DFT results

Al2 As2 In1 Sb1 (Imm2, orthorhombic); DFT-PBEsol; volume 26.4 Å³/atom
GST-124 (R-3m, rhombohedral), +2% [1-100] uniaxial strain; DFT (LDA); volume 28.9 Å³/atom